DFT results

Compound  Theory  ΔE relative to the B1 phase [meV atom⁻¹]
hexagonal LiI  PET-OMAD-S (machine-learned potential)  7.43
B4 MgSe  revTPSS  47.20